According to PBEsol, Zr3Y in P6_3/mmc has a formation energy of 0.1 eV per atom. According to HSE06, CsC2N5 in C2/c (remark: doubtful: it relaxed to a cell whose proportions differ from the given one's by over 8%) has a formation energy of 0.1 eV per atom. According to HSE06, AgCoZr4 in P4/mmm (remark: doubtful: it includes the strain energy of another functional's geometry) has a formation energy of -0.2 eV per atom. According to PET-OMAD-S (machine-learned potential), Ta2TiGe3Si3 in C2 has a formation energy of -0.5 eV per atom. According to PBEsol+D3, SrCaHgAs2 in Cmc21 (remark: doubtful: it includes the strain energy of another functional's geometry) has a formation energy of -1.1 eV per atom. At the MACE-MPA-0 (machine-learned potential) level, GaZn2Sc in P4/mmm shows a formation energy of -0.4 eV per atom. At the r2SCAN level, Ge4Sn5SiC6 in Cm shows a formation energy of 0.6 eV per atom. At the PET-OMAD-S (machine-learned potential) level, Ag3Te in I4/mmm shows a formation energy of 0.0 eV per atom. According to r2SCAN, PbTl2CaBr6 in R3 has a formation energy of -1.5 eV per atom. According to BEEF-vdW, Cu3Pd in P6_3/mmc (remark: doubtful: it includes the strain energy of another functional's geometry) has a formation energy of -0.1 eV per atom. According to MACE-MPA-0 (machine-learned potential), ZrHfCu4Te6 in Cm has a formation energy of -0.5 eV per atom. According to r2SCAN, Ba8AuIn2 in C2/m has a formation energy of -0.4 eV per atom. At the r2SCAN+D3(BJ) level, InSb2S4F in C2/m shows a formation energy of -0.8 eV per atom. According to HSE06, V2AgLi3K2O8 in P-4 has a formation energy of -2.2 eV per atom. At the HSE06+D3(BJ) level, Sn3TaSSe7 in Pm shows a formation energy of -0.5 eV per atom. According to BEEF-vdW, SnHgAg2S3Te in Cm (remark: doubtful: it includes the strain energy of another functional's geometry) has a formation energy of -0.2 eV per atom. At the HSE06 level, Os2W3MoTe8 in P1 shows a formation energy of -0.2 eV per atom. At the PBEsol level, Zn3Ca2 in P4/mbm shows a formation energy of -0.2 eV per atom. At the LDA level, CuSr in R-3m (remark: doubtful: it includes the strain energy of another functional's geometry) shows a formation energy of 0.0 eV per atom. At the WC level, Sn2Cd2PAs3 in C2 shows a formation energy of -0.1 eV per atom. At the LDA level, Zn3Cd4S7 in Imm2 (remark: doubtful: it includes the strain energy of another functional's geometry) shows a formation energy of -0.7 eV per atom. At the r2SCAN level, SnGeTe3 in P-31m (remark: doubtful: it includes the strain energy of another functional's geometry) shows a formation energy of -0.2 eV per atom. According to r2SCAN-L, Pd2Ge3 in Pnma (remark: doubtful: it includes the strain energy of another functional's geometry) has a formation energy of -0.2 eV per atom. According to PBEsol, Cu5PtNi5W in Cm has a formation energy of 0.0 eV per atom. At the r2SCAN level, Co2Sr3O4Cl2 in I4/mmm shows a formation energy of -2.3 eV per atom. At the r2SCAN level, Zr4AlC2Sb in P-6m2 shows a formation energy of -0.9 eV per atom. At the SevenNet-l3i5 (machine-learned potential) level, Ni3FeCo4 in P-6m2 shows a formation energy of 0.0 eV per atom. At the LDA level, Ga2AlTe3 in C2/m (remark: doubtful: it includes the strain energy of another functional's geometry) shows a formation energy of -0.3 eV per atom. At the MACE-MPA-0 (machine-learned potential) level, Ga2AlWHf2 in C2/m shows a formation energy of -0.4 eV per atom. According to HSE06, ordered Ta0.8Nb0.2Mo in P4/mmm (remark: doubtful: it includes the strain energy of another functional's geometry) has a formation energy of -0.2 eV per atom. At the LDA level, a sheet of Ni5AlSe2 in I4/mmm (1 layer) (remark: doubtful: it includes the strain energy of another functional's geometry) shows a formation energy of -0.4 eV per atom. At the MACE-MPA-0 (machine-learned potential) level, NiAs-type titanium monosulfide shows a formation energy of -1.5 eV per atom. In experiments on it, the formation enthalpy is -65 kcal/mol, or -1.41 eV/atom (298 K).